crystal  system  theory  result
the transition state of the gas-phase reaction SiCl3(CH2CH2CH3) + SiF(OH)(OSiH3)2 → SiCl2(CH2CH2CH3)(OSiF(OSiH3)2) + HCl  singlet path; second reactant: a molecular model of a silanol beside a fluoride; surface modeled: silica  ωB97X-D3(BJ)  H-Cl distance (forming bond) 1.73 Å; H-Cl Mayer bond order (forming bond) 0.36
transition state for the gas-phase protolysis reaction SnCl4 + HI → SnCl3I + HCl  along the singlet reaction coordinate  ωB97X-D3(BJ)  H-Cl distance (forming bond) 1.57 Å; H-Cl Mayer bond order (forming bond) 0.43
the transition state of the gas-phase protolysis SiCl4 + HN(CH3)2 → SiCl3N(CH3)2 + HCl  singlet path  ωB97X-D3(BJ)  H-Cl distance (forming bond) 1.78 Å; H-Cl Mayer bond order (forming bond) 0.39
transition state for the protolysis reaction PtCl2(CO)2 + CH3CH(CH3)OH → Pt(CH3CH(CH3)O)Cl(CO)2 + HCl in the gas phase  singlet pathway, elementary step 2 of 2  ωB97X-D3(BJ)  H-Cl distance (bond that the reaction forms) 1.36 Å; H-Cl Mayer bond order (bond that the reaction forms) 0.81
gas-phase adduct of RhCl(PF3)2 with HI preceding protonolysis to RhI(PF3)2 and HCl  singlet state  ωB97X-D3(BJ)  H-Cl distance (bond that the reaction forms) 2.73 Å; H-Cl Mayer bond order (bond that the reaction forms) 0.03
transition state for the gas-phase protolysis reaction SiH2Cl2 + CH3CH(CH3)OH → SiH2ClOCH(CH3)2 + HCl  along the singlet reaction coordinate  ωB97X-D3(BJ)  H-Cl distance (forming bond) 1.73 Å; H-Cl Mayer bond order (forming bond) 0.37
reactant-side complex (WCl5 + C6H5OH → W(OC6H5)Cl4 + HCl, gas phase)  doublet; second reactant: a molecular model of a phenolic hydroxyl; surface modeled: an oxidised carbon mask, or a resist  ωB97X-D3(BJ)  H-Cl distance (bond that the reaction forms) 2.59 Å; H-Cl Mayer bond order (bond that the reaction forms) 0.00
TS of WCl5(g) + Si(OH)(OSiH3)3(g) → W(OSi(OSiH3)3)Cl4(g) + HCl(g)  doublet path; second reactant: a molecular model of a lone silanol; surface modeled: silica  ωB97X-D3(BJ)  H-Cl distance (forming bond) 1.49 Å; H-Cl Mayer bond order (forming bond) 0.60
transition state for the gas-phase protolysis reaction BCl3 + N2H4 → BCl2NHNH2 + HCl  along the singlet reaction coordinate  ωB97X-D3(BJ)  H-Cl distance (forming bond) 1.65 Å; H-Cl Mayer bond order (forming bond) 0.46
gas-phase adduct of PtCl2(CO)2 with CH3OH preceding protonolysis to Pt(CH3O)Cl(CO)2 and HCl  singlet state  ωB97X-D3(BJ)  H-Cl distance (bond that the reaction forms) 2.51 Å; H-Cl Mayer bond order (bond that the reaction forms) 0.05
transition state of the gas-phase protolysis MoO2Cl2 + CH3CH(CH3)OH → MoO2(CH3CH(CH3)O)Cl + HCl  along the singlet reaction coordinate  ωB97X-D3(BJ)  H-Cl distance (forming bond) 1.47 Å; H-Cl Mayer bond order (forming bond) 0.61
product complex in the Sn(SiH3)Cl + HCl silylation channel of the gas-phase SnCl2 + SiH4 reaction  singlet state  ωB97X-D3(BJ)  H-Cl distance (bond that the reaction forms) 1.29 Å; H-Cl Mayer bond order (bond that the reaction forms) 0.92
transition state (TS) of MoOCl4(g) + C6H5OH(g) → MoO(OC6H5)Cl3(g) + HCl(g)  singlet path; second reactant: a molecular model of a phenolic hydroxyl; surface modeled: an oxidised carbon mask, or a resist  ωB97X-D3(BJ)  H-Cl distance (forming bond) 1.51 Å; H-Cl Mayer bond order (forming bond) 0.58